DFT results

| formula | system | functional | remark | Bader charge of the reacting Cl atom at the transition state [e] |
|---|---|---|---|---|
| hydroxylated MgO(111) with 13.1 OH per nm² in bridging sites | etch step *Mg + *OH + HCl(g) + H2O(g) → *Mg-Cl + H2O(g) + H2O(g) (HCl turning OH into H2O, with H2O as the proton's relay), A_cell = 0.91 nm² | r²SCAN+rVV10 | the saddle covers only a later part of the step; the saddle may be that of another motion; charges from the smooth valence density | -0.79 |